First-principles data

With PBEsol + Kubo-Greenwood, we obtain for randomly distributed Zr_Mo substitutional defects in molybdenum (Im-3m, #229) (defect-to-lattice-site ratio 12.0:100, frozen ions, orientationally averaged) a residual resistivity ρ_0 of 11.3 μΩ-cm and a concentration-normalised residual resistivity of the defects of 0.94 μΩ cm per % of sites.
With r2SCAN + Kubo-Greenwood on PBEsol geometries, we obtain for randomly distributed W_Zr substitutional defects in zirconium(III) nitride (Fm-3m, #225) (concentration 24% on the zirconium sublattice, 12.0 per 100 sites overall, frozen ions, orientationally averaged) a residual resistivity ρ_0 of 118 μΩ-cm and a concentration-normalised residual resistivity of the defects of 9.8 μΩ cm per % of sites.
Calculations on randomly distributed Si vacancies in rhodium monosilicide (Pnma, #62) (concentration 24% on the silicon sublattice, 12.0 per 100 sites overall, frozen ions, orientationally averaged) with LDA + Kubo-Greenwood on PBEsol geometries (remark: the lattice partly rebuilt itself on relaxing; a cell changed shape, which a film might not allow; not fully relaxed) yield a residual resistivity ρ_0 of 170 μΩ-cm and a concentration-normalised residual resistivity of the defects of 14 μΩ cm per % of sites.
With r2SCAN + Kubo-Greenwood on PBEsol geometries, we obtain for randomly distributed Zn_Al substitutional defects in scandium trialuminide (Pm-3m, #221) (concentration 8% on the aluminum sublattice, 5.8 per 100 sites overall, frozen ions, orientationally averaged) a residual resistivity ρ_0 of 6.3 μΩ-cm and a concentration-normalised residual resistivity of the defects of 1.1 μΩ cm per % of sites.
Calculations on randomly distributed Cl_Cu substitutional defects in copper (Fm-3m, #225) (defect-to-lattice-site ratio 12.0:100, frozen ions, orientationally averaged) with PBEsol + Kubo-Greenwood (remark: the lattice partly rebuilt itself on relaxing; a cell changed shape, which a film might not allow) yield a residual resistivity ρ_0 of 107 μΩ-cm and a concentration-normalised residual resistivity of the defects of 8.9 μΩ cm per % of sites.
With LDA + Kubo-Greenwood on PBEsol geometries, we obtain for randomly distributed Ru_Ti substitutional defects in titanium(III) nitride (Fm-3m, #225) (concentration 6% on the titanium sublattice, 2.9 per 100 sites overall, frozen ions, orientationally averaged) a residual resistivity ρ_0 of 35.6 μΩ-cm and a concentration-normalised residual resistivity of the defects of 12 μΩ cm per % of sites.
Calculations on amorphous Ta36Si54C10 (a-Ta36Si54C10) (melt-quenched, static structure) with r2SCAN + Kubo-Greenwood on PBEsol geometries (remark: this method missed its lab check on glasses; glasses richer in Si come out far too low; some light atoms bonded to each other; a learned potential made the glass) yield a residual resistivity of 179 μΩ-cm.
With PBEsol + Kubo-Greenwood, we obtain for randomly distributed Ni_Al substitutional defects in trinickel aluminide (Pm-3m, #221) (Mott two-current model, 12.0 in every 100 lattice sites, equivalent to 48% of Al sites, spins initialized ferromagnetically, lattice vibrations neglected, direction-averaged) (remark: spin mixing could raise it; spin-orbit coupling, which is left out, would probably raise it; any ferromagnetism of this host is weak, and may not be real) a residual resistivity ρ_0 of 27.6 μΩ-cm and a concentration-normalised residual resistivity of the defects of 2.3 μΩ cm per % of sites.
Calculations on amorphous Ir54Ta36N10 (a-Ir54Ta36N10) (melt-quenched, static structure) with r2SCAN + Kubo-Greenwood on PBEsol geometries (remark: this method missed its lab check on glasses; a learned potential made the glass) yield a residual resistivity of 201 μΩ-cm.
Calculations on randomly distributed Ge_Al substitutional defects in copper dialuminide (I4/mcm, #140) (concentration 9% on the aluminum sublattice, 6.2 per 100 sites overall, frozen ions, orientationally averaged) with PBEsol + Kubo-Greenwood yield a residual resistivity ρ_0 of 7.8 μΩ-cm and a concentration-normalised residual resistivity of the defects of 1.3 μΩ cm per % of sites.
Calculations on amorphous Ti45Si30O25 (melt-quenched, atoms at rest) with r2SCAN + Kubo-Greenwood on PBEsol geometries (remark: this method missed its lab check on glasses; a learned potential made the glass) yield a residual resistivity of 246 μΩ-cm.
With r2SCAN + Kubo-Greenwood on PBEsol geometries, we obtain for randomly distributed Pt_Co substitutional defects in cobalt disilicide (Fm-3m, #225) (concentration 9% on the cobalt sublattice, 2.9 per 100 sites overall, frozen ions, orientationally averaged) (remark: the extrapolation to zero broadening is over 20% unsure) a residual resistivity ρ_0 of 5.3 μΩ-cm and a concentration-normalised residual resistivity of the defects of 1.8 μΩ cm per % of sites.
With r2SCAN + Kubo-Greenwood on PBEsol geometries, we obtain for amorphous Mo36Si24C40 (a-Mo36Si24C40) (melt-quenched, static structure) (remark: this method missed its lab check on glasses; glasses richer in Si come out far too low; some light atoms bonded to each other; a learned potential made the glass) a residual resistivity of 260 μΩ-cm.
With r2SCAN + Kubo-Greenwood on PBEsol geometries, we obtain for amorphous Ti36Al54N10 (a-Ti36Al54N10) (melt-quenched, static structure) (remark: this method missed its lab check on glasses; a learned potential made the glass) a residual resistivity of 184 μΩ-cm.
With LDA + Kubo-Greenwood on PBEsol geometries, we obtain for randomly placed O atoms on N sites in Ta2N (P-3m1) (6.1 per 100 lattice sites, or 18% of the N sites, atoms at rest, averaged over directions) (remark: the extrapolation to zero broadening is over 20% unsure) a residual resistivity ρ_0 of 19.9 μΩ-cm and a concentration-normalised residual resistivity of the defects of 3.3 μΩ cm per % of sites.
Calculations on randomly distributed Sn_Al substitutional defects in nickel monoaluminide (Pm-3m, #221) (concentration 24% on the aluminum sublattice, 11.8 per 100 sites overall, frozen ions, orientationally averaged) with PBEsol + Kubo-Greenwood yield a residual resistivity ρ_0 of 9.4 μΩ-cm and a concentration-normalised residual resistivity of the defects of 0.80 μΩ cm per % of sites.